DFT results

At the ωB97X-D3(BJ) level, gaseous ZrCl2(NEt2)⁻ (singlet, anion of: dichloro(diethylamido)zirconium) shows a Hirshfeld charge on Zr of 0.03 e, a lowest Cl Hirshfeld atomic charge of -0.35 e, a most positive stockholder (Hirshfeld) charge of any Cl atom of -0.34 e and a Hirshfeld fragment charge q(NEt2) of -0.34 e.

At the ωB97X-D3(BJ) level, gaseous ZrH2⁺ (doublet, cation of: zirconium dihydride) shows a Hirshfeld charge on Zr of 1.25 e, a Hirshfeld net atomic charge on each hydrogen of -0.12 e, a Hirshfeld atomic spin population of zirconium of 1.00 and a Hirshfeld ρs per H atom of 0.00.

According to ωB97X-D3(BJ), gaseous ZrCl3(Me-amd)⁻ (doublet, anion of: trichloro(N,N'-dimethylacetamidinato)zirconium) has a Hirshfeld charge on Zr of 0.41 e, a lowest Cl Hirshfeld atomic charge of -0.38 e, a most positive stockholder (Hirshfeld) charge of any Cl atom of -0.34 e, a Hirshfeld charge on the N,N'-dimethylacetamidinato ligand of -0.30 e, a Hirshfeld atomic spin population of zirconium of 0.75 and a lowest integrated spin density on a single Cl atom (Hirshfeld partitioning) of 0.03.

At the ωB97X-D3(BJ) level, gaseous ZrCp(OH)3 (name: (cyclopentadienyl)trihydroxozirconium) shows a Hirshfeld charge on Zr of 0.71 e, a total Hirshfeld charge of the cyclopentadienyl group of -0.03 e and a Hirshfeld charge per hydroxo ligand of -0.23 e.